DFT results

r2SCAN gives an O atom (bonded to 1 In, 1 Ga and 1 Zn; 3.04 Å from the defect) at interstitial H (charge +1; as a hydroxyl; nearest metals Zn at 2.6 Å, In at 2.7 Å, In at 2.7 Å, In at 2.9 Å and Zn at 2.9 Å) in amorphous In-Ga-Zn oxide (In:Ga:Zn = 5:1:6) (remark: not checked against measurements; a learned potential made the glass; without the cell's charged background, about 0.2 eV higher per unit of positive charge; with the core hole its sign may differ) an initial-state O 1s core-level shift (CLS) from the mean O binding energy in the defect-free film of -0.16 eV and an O 1s binding energy shift without final-state effects, relative to the same atom in the absence of the defect of -0.01 eV. r²SCAN+rVV10 predicts that Mg on the Al site at the 180° domain boundary on the (101̄0) plane in wurtzite AlN (zigzag inversion domain boundary (IDB*), charge state q = -1, one defect per 185 Å² of wall) (remark: not checked against measurements; uncorrected for its images' field, which can attract the wall) has a defect-to-DW binding energy (positive means attraction) of 0.083 eV and a magnitude of the energy change of the defect from one domain to the other of 0.000 eV. PBEsol predicts that Pca2₁ HfO₂ with 6.25% Co on cation sites, compensated by vacancies on 3.12% of O sites (σ = 0, Hf₃₀Co₂O₆₂ SQS (one configuration), lowest path found for P reversal of 32 f.u., no constraint on the path) (remark: not checked against measurements) has a transition-state energy for polarization switching, relative to the initial polar state of 33.7 meV per formula unit. binary-encounter-Bethe (BEB) theory on Hartree-Fock orbitals with an ωB97M-V threshold predicts that gaseous CoFCl2 (name: dichlorofluorocobalt) (remark: not checked against measurements; Hartree-Fock's electronic state may differ from DFT's) has a total electron impact ionisation cross-section at 100 eV of 8.95 Å², a total electron impact ionisation cross-section at 200 eV of 7.51 Å², a total electron impact ionisation cross-section at 500 eV of 4.69 Å² and a total electron impact ionisation cross-section at 1000 eV of 2.93 Å². transition-state theory on rev-vdW-DF2//r²SCAN+rVV10 gives bis(tert-butylimido)bis(dimethylamido)molybdenum adsorbed on a full inhibitor layer of trimethoxy(propyl)silane (bound by Si(nPr)(OMe)3 → SiC5H13O2* + CH3O*; 1.7 per nm²) on bare TiN(100) (1.78 nm² cell, gas at 10 Pa) (remark: not checked against measurements; its electronic state is in doubt; with estimated vibrations) a log10 θ_eq of the intact molecule at 250 °C, neglecting reactions of -10.8. r2SCAN gives an O atom (bonded to 2 Ga and 2 Zn; 3.09 Å from the defect) at an O vacancy holding one H (charge +1; as H on metal; the missing O was bonded to 4 Zn; nearest metals Zn at 1.8 Å, Zn at 1.9 Å, Zn at 1.9 Å, Zn at 2.7 Å and Ga at 3.8 Å) in amorphous Ga-Zn-O with Ga:Zn = 1:5 (remark: such values missed their lab check; a learned potential made the glass) a ¹⁷O quadrupolar coupling constant C_Q of 2.39 MHz and a quadrupolar asymmetry parameter η_Q of 0.26. ωB97M-V/SMD//B3LYP-D4 with 12 explicit outer waters gives aqueous [W(OH)5(H2O)]⁻ (octahedral, triplet) an average total charge on the outer waters (IAO analysis) of -0.41 e. r²SCAN+rVV10 gives m-phase Hf₀.₅Zr₀.₅O₂ (P21/c) containing calcium at 6.25% and tungsten at 6.25% of all cations (0 GPa, Hf₁₄Zr₁₄Ca₂W₂O₆₄ quasirandom supercell, single configuration) an effective coordination number of Ca of 6.7, a mean bond length around Ca of 2.283 angstrom, an effective coordination number of Hf of 6.6, a mean bond length around Hf of 2.125 angstrom, an effective coordination number of Zr of 6.6 and a mean bond length around Zr of 2.138 angstrom. HSE06-D3(BJ)//r²SCAN+rVV10 predicts that the reaction Mo(CO)6 → Mo(CO)5* + CO at a full inhibitor layer of acetylacetone (enol) (bound by Hacac + OH* → C5H7O2* + H2O; 3.6 per nm²) on amorphous Al₂O₃ film surface with an areal OH density of 7.2/nm² (simulation cell cross-section 1.11 nm²) (remark: not checked against measurements; a surface atom is drawn up, over an unknown barrier; an unconfirmed saddle; one patch of a glass that a learned potential made; the slab has a lower form) has a ΔE_TS (vs. separated reactants) of 1.58 eV and a reaction barrier from the adsorbed state of 2.08 eV. RPBE//r²SCAN+rVV10 gives S-covered Al(110) at a coverage of 8.9 S atoms/nm², starting from the clean surface (0.90 nm^2 surface supercell) (remark: a rebuilt layer, which a real surface needn't reach; r2SCAN+rVV10 missed its lab check on level shifts) a Φ of 4.20 eV and a change in work function from the unmodified surface of 0.17 eV. rev-vdW-DF2 predicts that SiH₃F* -> SiH₂F* + H* on RhSi(011) with the MnP structure, Si-terminated, in the b < a < c setting (remark: this method missed its lab check; no saddle was found on the path) has an energy barrier of the proposed pathway from the adsorbed reactant of 0.29 eV and a barrier along the proposed path, relative to the gas-phase reactant of -0.38 eV. ωB97M-V//ωB97X-D3(BJ) gives the gas-phase dissociative ionization e⁻ + MeCN → CN + CH3⁺ + 2 e⁻ (parent molecule: acetonitrile) a thermochemical threshold at 0 K of 15.27 eV. harmonic transition-state theory on RPBE//rev-vdW-DF2 gives the reaction Si2* → 2 Si* on Mo(321) a log10 k_b (s⁻¹ per site, unit coverages) at 300 °C of 8.4. transition-state theory on rev-vdW-DF2//r²SCAN+rVV10 gives the reaction Ru(EtCp)2 → C14H17Ru* + H* (by C-H scission; Ru(EtCp)2 = bis(ethylcyclopentadienyl)ruthenium) at a full inhibitor layer of acetylacetone (enol) (bound by Hacac → C5H7O2* + ½ H2; 2.5 per nm²) on pristine Ru(0001) (1.57 nm² supercell, gas pressure 10 Pa) (remark: not checked against measurements; assumes that the H is carried off; from a constrained structure, not a true saddle; the inhibitors move aside, over an unknown barrier; with estimated vibrations) a log₁₀ of the net reaction rate per surface site (s⁻¹) at 150 °C, side reactions ignored of -1.1, a log₁₀ of the net reaction rate per surface site (s⁻¹) at 250 °C, side reactions ignored of -1.2 and a log₁₀ of the net reaction rate per surface site (s⁻¹) at 350 °C, side reactions ignored of -1.3. ωB97M-V/SMD//B3LYP-D4 gives aqueous Ge-O scission with HCl as the etching species (GeF₃-OGe(OH)₃ cluster for GeO₂) (microsolvated by 3 additional H2O, c(preassociated etchant) = 1 mol/L, associative path) (remark: this method missed its lab check) an electronic complexation energy (reactant complex minus separated reactants) of -50.7 kJ/mol, an electronic energy ΔE of the first intermediate (an adduct) with the separated reactants as zero of -82.7 kJ/mol, a ΔE_el(TS2, Ge–Cl formation) vs. separated reactants of -74.8 kJ/mol, an electronic energy of the second intermediate (adduct) relative to the isolated reactants of -107.4 kJ/mol, a ΔE_el of the H-transfer transition state TS3 vs. separated reactants of -105.2 kJ/mol and a relative electronic energy of intermediate 3 (adduct, separated reactants as zero) of -111.5 kJ/mol. r²SCAN+rVV10 predicts that Fe-doped tetragonal (P42/nmc) HfO₂ with Fe on 6.25% of cation sites and compensating vacancies on 1.56% of O sites (0 GPa, Hf₃₀Fe₂O₆₃ quasirandom supercell, single configuration) (remark: the tetragonal cell is distorted, and is tetragonal only on average) has a unit-cell volume per cation site of 33.09 Å3 and a net cell spin moment with initial moments aligned parallel of 10 μ_B. harmonic transition-state theory on optB88-vdW//rev-vdW-DF2 predicts that dissociation of adsorbed B2 into 2 B adatoms on the Al-terminated Al₃Ti(110) surface (remark: the same calculation in rev-vdW-DF2 missed its lab check on barriers; the surface itself rearranges; the saddle has no imaginary mode on a rigid slab; a lower path, on which other bonds change too, may exist) has a log10 k_b (s⁻¹ per site, unit coverages) at 300 °C of 9.1. PW6B95-D3(BJ)//ωB97X-D3(BJ) gives the reactant complex (RC) for SiCl₃(CH₂CH₂CH₃) + Si(O)(OSiH₃)₃ → SiCl₃(CHCH₂CH₃) + Si(OH)(OSiH₃)₃ in the gas phase (doublet; second reactant: a molecular model of a non-bridging oxygen, which is an Si-O radical; surface modeled: silica) (remark: not checked against measurements) an enthalpy change from the free reactants at 298 K of -31.7 kJ/mol. r2SCAN predicts that Li₂AgGe (No. 166) (geometry optimized at the r²SCAN level) has a ρ₀λ product along a (constant mean free path approximation) of 17.1 ×10⁻¹⁶ Ω m², a product of bulk resistivity and electron mean free path for current along c, with constant mean free path of 72.1 ×10⁻¹⁶ Ω m² and a ρλ product (constant mean free path, from the direction-averaged conductivity) of 22.9 ×10⁻¹⁶ Ω m². PBEsol on r²SCAN geometries gives an interstitial Mo atom in amorphous hydrogenated silicon carbonitride, a-SiCN:H, containing 39 at.% H (total cell charge 0, mean over cells of the lowest-energy site) (remark: not checked against measurements; the glass is a bond-switching model; this method may prefer other sites) an incorporation energy with respect to bulk Mo of 2.82 eV and a solution energy relative to a free Mo atom of -4.29 eV. PBEsol on r²SCAN+rVV10 geometries predicts that polar orthorhombic Pca2₁ HfO₂ with Sr on an Hf site paired with a vacant O site at the 180° domain wall on (010) (no sign change of the tetragonal X_2⁻ mode, polar layers in register, net charge 0, defect at fractional positions (0, 0, 0) and (0.25, -0.25, 0.25) of the nonpolar parent, O site with CN = 3, wall area 53 Å² per defect, wall migration by the shift-inside path (O stays in its cation tetrahedron)) (remark: not checked against measurements; the defect partly reverses its neighbours; the defect changes its form as the wall passes; a layer can be half reversed, so the wall's places are only nominal; an upper bound) has an activation energy of the single wall step that crosses the defect, taken in the easier direction of 0.059 eV, a ΔE‡ of the domain-wall step through the defect, harder direction of 1.652 eV, a maximum cumulative energy rise as the domain wall passes the defect, easier direction of 0.849 eV and a largest overall uphill energy for the domain wall to get past the defect, harder of the two directions of 1.769 eV. r²SCAN-D4//ωB97X-D3(BJ) predicts that the reaction SnF₂(OH)₂(g) + e⁻ → SnF(OH)₂⁺(g) + F(g) + 2e⁻ (remark: not checked against measurements) has a thermochemical threshold at 0 K of 13.39 eV. r2SCAN gives beta-MgPd₃ (remark: not checked against measurements) a Mg s-state weight in the summed PDOS at E_F of 5 %, a Mg-p fraction of the projected DOS at the Fermi energy of 1 %, a Pd s-state weight in the summed PDOS at E_F of 6 %, a Pd-p fraction of the projected DOS at the Fermi energy of 3 % and a percentage Pd d character of the projected density of states at the Fermi level of 86 %. rev-vdW-DF2 gives an ordered monolayer of the carboxylic acid C13H10O2 (R-COOH → RCOO* + H*, R = biphenyl-4-yl, H* on a surface anion) on pristine (111) face of Cu₂O (grafting density 3.23 molecules/nm², 1 per simulation cell) (remark: this kind of calculation missed its lab check; a non-stoichiometric surface may be more stable; protons moved, so the layer isn't quite the equation's product; includes a rearrangement of the surface) a monolayer thickness (top atom of the uncoated surface to top atom of the molecules, excluding H) of 8.4 angstrom. transition-state theory on ωB97M-V//r²SCAN+rVV10 gives acetone adsorbed on methyl-functionalized amorphous SiO₂ (model of SiOCH) with 2.8 Si-CH₃/nm² and 1.4 OH/nm² (simulation cell cross-section 1.45 nm²) (remark: not checked against measurements; one patch of a glass that a learned potential made; the slab may have a lower form) an Arrhenius activation energy of molecular desorption at 250 °C of 0.73 eV, a log10 of the molecular desorption rate constant in s⁻¹ at 150 °C of 8.1, a log10 of the molecular desorption rate constant in s⁻¹ at 250 °C of 9.8, a log10 of the molecular desorption rate constant in s⁻¹ at 350 °C of 10.9 and a log10 of the molecular desorption rate constant in s⁻¹ at 450 °C of 11.7. r²SCAN-D4//PBE0-D3(BJ) gives the gas-phase reaction Hf(NHEt)(NMe2)3 → Hf(NH2)(NMe2)3 + C2H4 (remark: not checked against measurements) a reaction enthalpy ΔH_r at T = 298 K of 70.1 kJ/mol. scalar-relativistic PBE0 predicts that an isolated neutral B–Te atom pair (most stable electronic state found, E = 0 for the dissociated atoms) (remark: not checked against measurements) has an interaction energy at a separation of 0.45 Å of 773.0 eV, an interaction energy at a separation of 0.5 Å of 582.1 eV, an interaction energy at a separation of 0.6 Å of 336.5 eV, an interaction energy at a separation of 0.7 Å of 201.4 eV, an interaction energy at a separation of 0.8 Å of 125.5 eV and an interaction energy at a separation of 0.9 Å of 80.83 eV. LAK ΔSCF on r²SCAN geometries gives a Ga atom (neighbours O at 1.75, 1.76 and 1.77 Å; nearest metal Zn at 3.01 Å; 2.41 Å from the defect) at an O vacancy (charge +2; the missing O was bonded to 2 Ga and 2 Zn; nearest metals Zn at 2.4 Å, Ga at 2.4 Å, Zn at 2.5 Å, Ga at 3.0 Å and Zn at 3.1 Å) in amorphous multicomponent oxide with In, Ga and Zn cations in a mole ratio of 1:3:6 (remark: not checked against measurements; a learned potential made the glass; without the cell's charged background, about 0.2 eV higher per unit of positive charge) a Ga 2p core-level shift (CLS) from the mean Ga binding energy in the pristine film of 0.76 eV. HSE06 on r²SCAN geometries predicts that an O atom (bonded to 3 In and 1 Zn; 3.66 Å from the defect) at an O vacancy holding one H (charge -1; as H on metal; the missing O was bonded to 2 In and 1 Ga; nearest metals Ga at 1.5 Å, In at 1.7 Å, In at 2.3 Å, Ga at 3.8 Å and In at 3.9 Å) in amorphous multicomponent oxide with In, Ga and Zn cations in a mole ratio of 2:1:1 (remark: such values missed their lab check; a learned potential made the glass; metals trap two of the electrons, and in HSE06 such forms are almost never as stable as charge +1; the sign means little, as η is near 1) has a ¹⁷O quadrupolar coupling constant C_Q of -3.11 MHz. PBEsol gives Pca2₁ HfO₂ with 3.12% Ba on cation sites, compensated by vacancies on 1.56% of O sites (in-plane cell vectors of the polar phase's (001) plane scaled by +3% biaxial strain, own orientation of lowest energy, one special quasi-random Hf₃₁BaO₆₃ cell) (remark: not checked against measurements) a short lattice constant of the pseudocubic cell of 4.942 angstrom, an intermediate pseudocubic lattice constant of 5.171 angstrom and a longest cell edge in the pseudocubic setting of 5.406 angstrom. HSE06 on r²SCAN geometries predicts that an O atom (bonded to 4 In at 2.12 to 2.19 Å) in amorphous-phase In₂O₃ (defect-free, melt-quenched sample 3) (remark: such values missed their lab check; a learned potential made the glass) has a ¹⁷O quadrupolar coupling constant C_Q of 1.69 MHz. harmonic transition-state theory on optB88-vdW//rev-vdW-DF2 predicts that the reaction H2O* → OH* + H* on Co/Si-terminated CoSi2(110) (remark: the same calculation in rev-vdW-DF2 missed its lab check on barriers) has a log10 of the forward rate coefficient in s⁻¹ at 200 °C of 6.8, a log10 of the forward rate coefficient in s⁻¹ at 300 °C of 7.7, a log10 of the forward rate coefficient in s⁻¹ at 400 °C of 8.3, a log10 k_b (s⁻¹ per site, unit coverages) at 300 °C of 1.3 and a reactive sticking coefficient at 300 °C (log10) of -3.0.